Simulation summary

crystal, symmetry, case, method, remark, result
GeTe, P3m1, -, r²SCAN+rVV10, -, energy cost of exfoliation per unit area (ΔE_exf) 17.2 meV/Å^2; per-atom exfoliation energy 116 meV atom⁻¹; E_exf (lower-energy stacking) 20.1 meV/Å^2
Cr2(SO4)3, R-3, "(0001) surface, ending in Cr over 3 O, from the bulk band edges", r²SCAN+U, -, ionisation energy 8.03 eV
HfCrP, Pnma, "neutral Hf vacancy, Hf-rich", r²SCAN, -, formation energy before relaxation 3.02 eV; ΔM_tot 0.5 μ_B
zincblende Si0.5Ge0.5, F-43m, "Sn–vacancy defect pair (Sn_Ge–V_Si), ordered alloy phase", HSE, Sn_Ge(0) can rearrange into a lower defect, association energy for E_F at the VBM (isolated defects minus complex) 0.87 eV; association energy for E_F at midgap (isolated defects minus complex) 0.85 eV; association energy for E_F at the CBM (isolated defects minus complex) 1.00 eV; association energy for neutral pair from neutral constituents (isolated defects minus complex) 0.90 eV
wurtzite GaN, P63mc, Fe on Ga's site next to interstitial Ga, r²SCAN, Fe_Ga–Ga_i(+3) has rearranged away from the named sites; Fe_Ga–Ga_i(+2) has rearranged away from the named sites, (2+/3+) triple donor level above the valence band -0.10 eV
La2Cu2O2TeS, P4mm, "N on Te's site, in the growth that favours it most", r²SCAN with HSE06 band edges, further charges may be stable, formation energy in the 0 charge state with the Fermi level at the valence band maximum 3.73 eV; formation energy in the -1 charge state with the Fermi level at the valence band maximum 4.03 eV
rhombohedral intermetallic YNi3Al9 (10-10) surface, R32, "Al-terminated, with Y2Ni6Al16 beneath", r²SCAN, -, electron work function 4.41 eV
MoPt2-type VPt2, Immm, "(110) surface, ending in VPt2 over VPt2", r²SCAN, -, electron work function 5.01 eV
w-BN, P63mc, B vacancy, r²SCAN with HSE06 band edges, -, photoluminescence linewidth at 300 K for recombination of a conduction-band electron with the defect in charge state -2 0.63 eV
hexagonal antiperovskite Ba3SbN, -, Ba-site La, r²SCAN+rVV10 with HSE06 band edges, -, (0/+) donor level below the conduction band 0.01 eV
CdSnAsP, R3m, "(10-11) surface, ending in half a plane of Cd over As", r²SCAN+rVV10, -, electron work function 4.79 eV
ZnRhF5, C2/c, "(11-1) surface, ending in half a plane of Rh over F", r²SCAN, -, position of filled surface states above the valence band edge 0.25 eV; unoccupied surface-state depth (E_c − E_ss) 0.87 eV; direction-averaged surface stress (tensile positive) -0.5 N/m
orthorhombic intermetallic NiPt3 (001) surface, Cmmm, "terminated by 2 Pt, with NiPt beneath", r²SCAN, -, electron work function 5.09 eV
BiSiTe3, P-31m, "(0001) surface, ending in 3 Te over Si", r²SCAN+rVV10, -, cleavage energy 16.8 meV/Å^2; direction-averaged surface stress (tensile positive) 0.1 N/m
tetragonal ordered ZnTe0.5Se0.5, P-4m2, "Se interstitial, under the most favorable growth conditions for the defect", r²SCAN+rVV10 with HSE06 band edges, further charges may be stable, formation energy in the 0 charge state with the Fermi level at the valence band maximum 2.15 eV; formation energy in the -1 charge state with the Fermi level at the valence band maximum 4.46 eV; formation energy in the -2 charge state with the Fermi level at the valence band maximum 6.41 eV
orthorhombic SrCaMgSbAs, Cmc21, As vacancy, r²SCAN+rVV10 with HSE06 band edges, -, no. of unpaired e⁻ (charge +2) 1; no. of unpaired e⁻ (charge +1) 0.00; no. of unpaired e⁻ (charge 0) 1